First-principles data

r2SCAN+U predicts that SrMoF₇ in P2₁ has an electron effective mass along the b axis of 32 m_e and an electron effective mass m_e* along the a direction of 41 m_e. DFT (r2SCAN) gives YZnAsS in R3̄m a conduction-band effective mass parallel to the ab plane of 0.11 m_e and a c-axis electron effective mass of 13 m_e. r2SCAN+rVV10 predicts that FrCu2Cl6 in C2/m has an electron effective mass m_e* along the a direction of 0.59 m_e. DFT (r2SCAN) gives Cm2SCl4 in C2/c an electron effective mass along the b axis of 44 m_e.